amorphous In-Ga-Zn oxide (In:Ga:Zn = 10:1:1), In atom (bonded to 5 O; to 6 O without the defect; 3.63 Å from the defect) at interstitial H (charge -1; as H on metal; nearest metals In at 1.7 Å, In at 2.2 Å, Zn at 2.3 Å, Zn at 3.4 Å and In at 3.5 Å) / HSE06 on r2SCAN geometries (remark: such values missed their lab check, which had only other elements; a learned potential made the glass; usually not the lowest form at this charge; includes a lasting rearrangement of the glass) / ¹¹⁵In C_Q 239 MHz
amorphous mixed oxide of indium, gallium and zinc in the atomic proportions 3:2:1, In atom (bonded to 4 O; to 5 O without the defect; 2.56 Å from the defect) at an O vacancy holding one H (charge +1; as H on metal; the missing O was bonded to 3 In and 1 Ga; nearest metals Ga at 2.1 Å, In at 2.2 Å, In at 2.3 Å, In at 2.6 Å and Zn at 3.6 Å) / DFT (r2SCAN) (remark: such values missed their lab check, which had only other elements; a learned potential made the glass) / ¹¹⁵In C_Q 293 MHz / asymmetry η<sub>Q</sub> of the quadrupole coupling tensor 0.81
a-InGaZnO<sub>4</sub> obtained at a quenching rate of 270 K ps⁻¹, In atom (bonded to 5 O at 2.07 to 2.32 Å), defect-free, quenched sample 6 / r2SCAN with semicore states (remark: such values missed their lab check, which had only other elements; a learned potential made the glass) / ¹¹⁵In C_Q -314 MHz
amorphous mixed oxide of indium, gallium and zinc in the atomic proportions 2:1:1, In atom (bonded to 5 O at 2.06 to 2.24 Å), defect-free, quenched sample 5 / r2SCAN with semicore states (remark: such values missed their lab check, which had only other elements; a learned potential made the glass) / ¹¹⁵In C_Q 288 MHz
amorphous In-Ga-Zn oxide (In:Ga:Zn = 1:2:1), In atom (with a share of the trapped electrons; neighbours O at 2.16, 2.16 and 2.17 Å; nearest metal Ga at 2.75 Å; 1.55 Å from the defect) at an O vacancy (charge 0; the missing O was bonded to 1 In and 2 Ga; nearest metals In at 1.6 Å, Ga at 1.7 Å, Ga at 2.1 Å, Ga at 3.5 Å and Ga at 3.7 Å) / DFT (r2SCAN) (remark: such values missed their lab check, which had only other elements; a learned potential made the glass) / ¹¹⁵In C_Q -380 MHz / asymmetry η<sub>Q</sub> of the quadrupole coupling tensor 0.36
amorphous indium-gallium oxide (2:1 In:Ga), In atom (bonded to 6 O; 2.80 Å from the defect) at interstitial H (charge +1; as a hydroxyl; nearest metals In at 2.5 Å, In at 2.6 Å, Ga at 2.6 Å, In at 2.6 Å and In at 2.7 Å) / HSE06 on r2SCAN geometries (remark: such values missed their lab check, which had only other elements; a learned potential made the glass) / ¹¹⁵In C_Q 191 MHz
amorphous In-Ga-Zn oxide (In:Ga:Zn = 1:1:4), In atom (bonded to 6 O; 3.90 Å from the defect) at an O vacancy holding one H (charge +1; as H on metal; the missing O was bonded to 1 In and 2 Zn; nearest metals Zn at 1.8 Å, In at 2.0 Å, Zn at 3.0 Å, Zn at 3.1 Å and Ga at 3.1 Å) / HSE06 on r2SCAN geometries (remark: such values missed their lab check, which had only other elements; a learned potential made the glass) / ¹¹⁵In C_Q 144 MHz
amorphous indium-zinc oxide (1:3 In:Zn), In atom (bonded to 5 O; 3.23 Å from the defect) at an O vacancy (charge +2; the missing O was bonded to 2 In and 2 Zn; nearest metals In at 2.2 Å, Zn at 2.5 Å, Zn at 2.5 Å, In at 2.7 Å and In at 3.2 Å) / HSE06 on r2SCAN geometries (remark: such values missed their lab check, which had only other elements; a learned potential made the glass) / ¹¹⁵In C_Q 112 MHz
amorphous indium-gallium oxide (3:1 In:Ga), In atom (bonded to 5 O and 1 H; to 6 O without the defect; 1.74 Å from the defect) at interstitial H (charge -1; as H on metal; nearest metals Ga at 1.7 Å, In at 1.7 Å, Ga at 2.6 Å, In at 2.9 Å and In at 3.4 Å) / HSE06 on r2SCAN geometries (remark: such values missed their lab check, which had only other elements; a learned potential made the glass; usually not the lowest form at this charge; includes a lasting rearrangement of the glass) / ¹¹⁵In C_Q -253 MHz
amorphous mixed oxide of indium, gallium and zinc in the atomic proportions 2:1:2, In atom (bonded to 6 O; 3.84 Å from the defect) at an O vacancy holding one H (charge +1; as H on metal; the missing O was bonded to 3 In and 1 Ga; nearest metals Ga at 1.9 Å, In at 2.2 Å, In at 2.4 Å, In at 2.5 Å and Ga at 3.4 Å) / DFT (r2SCAN) (remark: such values missed their lab check, which had only other elements; a learned potential made the glass) / ¹¹⁵In C_Q 198 MHz / asymmetry η<sub>Q</sub> of the quadrupole coupling tensor 0.64
amorphous mixed oxide of indium, gallium and zinc in the atomic proportions 3:1:1, In atom (with a share of the trapped electrons; neighbours O at 2.10, 2.13, 2.14 and 2.22 Å; nearest metal In at 3.05 Å; 1.91 Å from the defect) at an O vacancy (charge 0; the missing O was bonded to 3 In; nearest metals In at 1.9 Å, In at 1.9 Å, In at 2.0 Å, Ga at 3.5 Å and In at 3.8 Å) / HSE06 on r2SCAN geometries (remark: such values missed their lab check, which had only other elements; a learned potential made the glass) / ¹¹⁵In C_Q 281 MHz / asymmetry η<sub>Q</sub> of the quadrupole coupling tensor 0.47
amorphous mixed oxide of indium, gallium and zinc in the atomic proportions 5:1:3, In atom (bonded to 5 O and 1 H; to 5 O without the defect; 2.17 Å from the defect) at an O vacancy holding one H (charge +1; as H on metal; the missing O was bonded to 3 In and 1 Zn; nearest metals In at 1.9 Å, In at 2.5 Å, In at 2.5 Å, Zn at 2.6 Å and In at 3.3 Å) / HSE06 on r2SCAN geometries (remark: such values missed their lab check, which had only other elements; a learned potential made the glass; includes a lasting rearrangement of the glass; the sign means little, as η is near 1) / ¹¹⁵In C_Q 266 MHz
amorphous mixed oxide of indium, gallium and zinc in the atomic proportions 2:2:1, In atom (bonded to 5 O; to 4 O without the defect; 3.01 Å from the defect) at interstitial H (charge +1; as a hydroxyl; nearest metals Ga at 2.4 Å, In at 2.6 Å, In at 2.7 Å, In at 3.0 Å and Ga at 3.3 Å) / HSE06 on r2SCAN geometries (remark: such values missed their lab check, which had only other elements; a learned potential made the glass; includes a lasting rearrangement of the glass) / ¹¹⁵In C_Q -230 MHz
amorphous indium-gallium oxide (1:1 In:Ga), In atom (with a share of the trapped electrons; neighbours O at 2.10, 2.10 and 2.20 Å; nearest metal Ga at 2.60 Å; 2.92 Å from the defect) at interstitial H (charge -1; as a hydroxyl; nearest metals Ga at 2.5 Å, In at 2.6 Å, In at 2.8 Å, In at 2.9 Å and In at 3.0 Å) / HSE06 on r2SCAN geometries (remark: such values missed their lab check, which had only other elements; a learned potential made the glass; metals trap two of the electrons, and in HSE06 such forms are almost never as stable as charge +1; includes a lasting rearrangement of the glass) / ¹¹⁵In C_Q 334 MHz / asymmetry η<sub>Q</sub> of the quadrupole coupling tensor 0.61
amorphous In-Ga-Zn oxide (In:Ga:Zn = 1:1:2), In atom (bonded to 5 O; 3.95 Å from the defect) at interstitial H (charge -1; as a hydroxyl; nearest metals Zn at 2.3 Å, Zn at 2.4 Å, In at 2.5 Å, Ga at 2.6 Å and Ga at 2.8 Å) / HSE06 on r2SCAN geometries (remark: such values missed their lab check, which had only other elements; a learned potential made the glass; it may ionize in a larger cell; metals trap two of the electrons, and in HSE06 such forms are almost never as stable as charge +1; the sign means little, as η is near 1) / ¹¹⁵In C_Q -141 MHz
In<sub>2</sub>O<sub>3</sub> in the amorphous phase, In atom (bonded to 6 O; 2.55 Å from the defect) at interstitial H (charge -1; as a hydroxyl; nearest metals In at 2.3 Å, In at 2.6 Å, In at 2.7 Å, In at 2.8 Å and In at 3.0 Å) / LAK on r2SCAN geometries (remark: such values missed their lab check, which had only other elements; a learned potential made the glass; it may ionize in a larger cell; metals trap two of the electrons, and in HSE06 such forms are almost never as stable as charge +1; includes a lasting rearrangement of the glass) / ¹¹⁵In C_Q 71 MHz
amorphous mixed oxide of indium, gallium and zinc in the atomic proportions 4:2:3, In atom (bonded to 6 O at 2.10 to 2.31 Å), defect-free, quenched sample 1 / LAK on r2SCAN geometries (remark: such values missed their lab check, which had only other elements; a learned potential made the glass) / ¹¹⁵In C_Q 137 MHz
amorphous mixed oxide of indium, gallium and zinc in the atomic proportions 3:1:2, In atom (bonded to 6 O; 3.60 Å from the defect) at interstitial H (charge -1; as H on metal; nearest metals Zn at 1.7 Å, Zn at 1.7 Å, In at 3.0 Å, In at 3.2 Å and Ga at 3.3 Å) / DFT (r2SCAN) (remark: such values missed their lab check, which had only other elements; a learned potential made the glass; the structure isn't a minimum in HSE06; usually not the lowest form at this charge; includes a lasting rearrangement of the glass) / ¹¹⁵In C_Q -110 MHz / asymmetry η<sub>Q</sub> of the quadrupole coupling tensor 0.50
amorphous mixed oxide of indium, gallium and zinc in the atomic proportions 4:1:1, In atom (bonded to 4 O; 3.06 Å from the defect) at an O vacancy holding one H (charge +1; as H on metal; the missing O was bonded to 3 In and 1 Ga; nearest metals In at 2.1 Å, Ga at 2.2 Å, In at 2.3 Å, In at 2.7 Å and Zn at 3.0 Å) / LAK on r2SCAN geometries (remark: such values missed their lab check, which had only other elements; a learned potential made the glass) / ¹¹⁵In C_Q 88 MHz
amorphous In-Zn oxide (In:Zn = 5:1), In atom (bonded to 5 O at 2.05 to 2.19 Å), defect-free, quenched sample 2 / HSE06 on r2SCAN geometries (remark: such values missed their lab check, which had only other elements; a learned potential made the glass) / ¹¹⁵In C_Q -205 MHz
amorphous indium-zinc oxide (1:2 In:Zn), In atom (bonded to 5 O; to 6 O without the defect; 2.56 Å from the defect) at an O vacancy (charge +2; the missing O was bonded to 2 In and 2 Zn; nearest metals In at 2.2 Å, Zn at 2.3 Å, Zn at 2.4 Å, In at 2.6 Å and Zn at 3.4 Å) / HSE06 on r2SCAN geometries (remark: such values missed their lab check, which had only other elements; a learned potential made the glass; includes a lasting rearrangement of the glass) / ¹¹⁵In C_Q -229 MHz
amorphous mixed oxide of indium, gallium and zinc in the atomic proportions 5:1:6, In atom (bonded to 6 O; to 5 O without the defect; 3.56 Å from the defect) at an O vacancy holding one H (charge -1; as H on metal; the missing O was bonded to 3 In; nearest metals In at 1.9 Å, In at 2.2 Å, In at 2.4 Å, In at 2.5 Å and Ga at 3.6 Å) / DFT (r2SCAN) (remark: such values missed their lab check, which had only other elements; a learned potential made the glass; it may ionize in a larger cell; metals trap two of the electrons, and in HSE06 such forms are almost never as stable as charge +1; includes a lasting rearrangement of the glass) / ¹¹⁵In C_Q -124 MHz / asymmetry η<sub>Q</sub> of the quadrupole coupling tensor 0.89
amorphous In-Zn oxide (In:Zn = 1:1), In atom (bonded to 4 O and 1 H; to 4 O without the defect; 2.31 Å from the defect) at interstitial H (charge -1; as H on metal; nearest metals Zn at 1.6 Å, In at 2.1 Å, In at 2.3 Å, Zn at 2.6 Å and Zn at 3.1 Å) / DFT (r2SCAN) (remark: such values missed their lab check, which had only other elements; a learned potential made the glass; usually not the lowest form at this charge; includes a lasting rearrangement of the glass) / ¹¹⁵In C_Q 225 MHz / asymmetry η<sub>Q</sub> of the quadrupole coupling tensor 0.31
amorphous indium-zinc oxide (2:1 In:Zn), In atom (bonded to 5 O; 3.92 Å from the defect) at interstitial H (charge -1; as H on metal; nearest metals In at 1.9 Å, In at 2.1 Å, In at 3.6 Å, In at 3.7 Å and In at 3.8 Å) / DFT (r2SCAN) (remark: such values missed their lab check, which had only other elements; a learned potential made the glass; usually not the lowest form at this charge; the sign means little, as η is near 1) / ¹¹⁵In C_Q 276 MHz / asymmetry η<sub>Q</sub> of the quadrupole coupling tensor 0.90